Computed values

| formula | symmetry | case | method | result |
|---|---|---|---|---|
| CsKSb2SSe3 | No. 1 | - | r²SCAN | minimum optical phonon frequency ω_min at the Γ point (imaginary modes negative) 24.81 cm-1; average high-frequency dielectric constant 5.080; long-wavelength index of refraction (isotropic average) 2.254 |
| K2O (potassium oxide) | No. 62 | - | GGA-PBEsol | minimum optical phonon frequency ω_min at the Γ point (imaginary modes negative) 61.68 cm-1 |
| ReAlSi | I4mm | - | r²SCAN | minimum optical phonon frequency ω_min at the Γ point (imaginary modes negative) 264.2 cm-1; average lattice thermal conductivity at room temperature 24.56 W m⁻¹ K⁻¹; phonon thermal conductivity perpendicular to the c-axis at room temperature 25.21 W m⁻¹ K⁻¹; lattice thermal conductivity κ_L along c at room temperature 23.25 W m⁻¹ K⁻¹; isotopically pure lattice thermal conductivity κ_pure at room temperature, averaged over x, y and z 24.87 W m⁻¹ K⁻¹ |
| HgAl2SeTe3 | No. 1 | - | PET-OMat-S (machine-learned potential) | minimum optical phonon frequency ω_min at the Γ point (imaginary modes negative) 37.96 cm-1 |
| CuBiZrS4 | Imma | - | r²SCAN | minimum optical phonon frequency ω_min at the Γ point (imaginary modes negative) 40.41 cm-1 |
| TaHf2AlB8 | No. 191 | - | GGA-PBEsol | minimum optical phonon frequency ω_min at the Γ point (imaginary modes negative) 84.44 cm-1; phonon-limited basal-plane resistivity at room temperature 11.56 uOhm cm; ρ_c (phonon-limited, 300 K) 17.74 uOhm cm; electron-phonon coupling parameter 0.322; electron mean free path at room temperature 13.56 nm |
| Cs2Ba2AsSb | P4mm | at 1 GPa | r2SCAN+D4 | minimum optical phonon frequency ω_min at the Γ point (imaginary modes negative) 26.44 cm-1; average high-frequency dielectric constant 6.099; long-wavelength index of refraction (isotropic average) 2.470 |
| Ag5Si | No. 189 | - | GGA-PBEsol | minimum optical phonon frequency ω_min at the Γ point (imaginary modes negative) 75.67 cm-1; phonon-limited basal-plane resistivity at room temperature 16.52 uOhm cm; ρ_c (phonon-limited, 300 K) 10.65 uOhm cm; electron-phonon coupling parameter 0.574; electron mean free path at room temperature 7.640 nm |